First-principles data

At the PBEsol level, the (104) tetragonal Os4GaSi3 surface [P4/mmm] shows a work function of 5.13 eV.

At the r²SCAN level, the (112) orthorhombic ScGa2 surface [Imma] shows a work function of 4.07 eV.

At the r²SCAN level, the (104) tetragonal Ru4AlSi3 surface [P4/mmm] shows a work function of 4.85 eV.

At the r²SCAN level, the (0001) surface of Zr3B4N [P-6m2] shows a work function of 3.86 eV.

At the r²SCAN level, the (132) orthorhombic Zr3GeO surface [Cmcm] shows a work function of 3.45 eV.

At the r2SCAN+rVV10 level, the (0001) trigonal CsKZn2As2 surface [P-3m1] shows a work function of 1.21 eV.

At the r²SCAN level, the (010) orthorhombic HfZrRuPtSb2 surface [Pmm2] shows a work function of 3.85 eV.

At the PBEsol level, the (10-10) hexagonal TiWN2 surface [P6_3/mmc] shows a work function of 3.93 eV.

At the r²SCAN level, the (101) monoclinic Cs2RbAg surface [P2_1/m] shows a work function of 1.78 eV.

According to r²SCAN, the (111) cubic In3SnO6 surface [Ia-3] has a work function of 3.92 eV.

At the r²SCAN level, the (201) orthorhombic MnCoGe surface shows a work function of 4.42 eV.

At the r²SCAN level, the (201) surface of AgIr3O8 [Cmmm] shows a work function of 6.18 eV.

According to r2SCAN+rVV10, the (110) tetragonal La2BiTe3 surface [P-4m2] has a work function of 3.97 eV.

At the PBEsol level, the (11-20) rhombohedral Y4NiRh2Pd surface [R-3m] (without spin polarization) shows a work function of 3.44 eV.

At the r²SCAN level, the (110) surface of FeCoPt [I4mm] shows a work function of 4.87 eV.

At the LDA level, the (10-11) surface of Sc2WOs3 [P63/mmc] shows a work function of 3.75 eV.

According to r²SCAN, the (10-11) trigonal Zr4WGe3 surface [P-31m] has a work function of 3.44 eV.

At the r²SCAN level, the (110) surface of Ag2Au [Immm] shows a work function of 4.63 eV.

At the r²SCAN level, the (110) tetragonal Ta3Tc surface [P4/mmm] shows a work function of 4.65 eV.

According to r²SCAN, the (10-17) rhombohedral Ti3ON surface [R-3] has a work function of 3.40 eV.

At the r²SCAN level, the (102) orthorhombic Ir4ZnGa2Ge3 surface [P2_12_12] shows a work function of 4.47 eV.

At the r²SCAN level, the (130) tetragonal Ba4LaO5 surface [I4] shows a work function of 2.69 eV.

According to r²SCAN, the (114) tetragonal Y2MgAu6 surface [I4/mmm] has a work function of 3.62 eV.

At the r²SCAN level, the (001) tetragonal Sc5SiSe4 surface [I4/m] shows a work function of 3.12 eV.

At the r²SCAN level, the (0001) δ-WN surface [P-6m2] shows a work function of 5.97 eV. Measurements on WN (phase not stated) find a work function of 5 eV (capacitor top electrode material).

According to r²SCAN, the (111) surface of PdZn3 [I4/mmm] has a work function of 4.53 eV.

At the r²SCAN level, the (131) surface of LiLaMg2 [Cmcm] shows a work function of 3.10 eV.

At the r²SCAN level, the (101) surface of ScMnRh2 [P4/mmm] shows a work function of 3.95 eV.

At the r²SCAN level, the (11-20) rhombohedral HfTi3Nb2Mo2 surface [R3m] shows a work function of 4.43 eV.

According to r²SCAN, the (321) cubic PtZn4 surface [Im-3m] has a work function of 4.21 eV.

At the r²SCAN level, the (001) tetragonal Ti2InN surface [P4/nmm] shows a work function of 4.14 eV.

At the r²SCAN level, the (112) tetragonal Fe4N surface [I4/mmm] shows a work function of 5.11 eV.